Simulation summary

When an O atom (bonded to 1 In and 2 Zn; to 2 In and 2 Zn without the defect; 2.67 Å from the defect) at interstitial H (charge -1; as H on metal; nearest metals Zn at 1.8 Å, In at 1.8 Å, In at 2.6 Å, In at 3.2 Å and Ga at 3.3 Å) in glassy InGaZnO4 is calculated with DFT (r2SCAN) (remark: not checked against measurements; a learned potential made the glass; usually not the lowest form at this charge; includes a lasting rearrangement of the glass; without the cell's charged background, about 0.2 eV higher per unit of positive charge; with the core hole its sign may differ), the O 1s XPS binding energy shift (initial-state approximation) referenced to the mean of all O sites in the defect-free film is -0.39 eV and the defect-induced initial-state shift in the O 1s binding energy of the same atom is -0.51 eV. We ran DFT (r2SCAN) on an O atom (bonded to 3 In and 1 Ga; 3.04 Å from the defect) at an O vacancy holding one H (charge +1; as H on metal; the missing O was bonded to 1 In, 1 Ga and 2 Zn; nearest metals In at 1.9 Å, Zn at 2.0 Å, Zn at 2.1 Å, Ga at 2.2 Å and Ga at 3.6 Å) in amorphous In-Ga-Zn oxide (In:Ga:Zn = 2:1:1) (remark: not checked against measurements; a learned potential made the glass; without the cell's charged background, about 0.2 eV higher per unit of positive charge; with the core hole its sign may differ) and found that its O 1s XPS binding energy shift (initial-state approximation) referenced to the mean of all O sites in the defect-free film is 0.10 eV and its defect-induced initial-state shift in the O 1s binding energy of the same atom is -0.12 eV.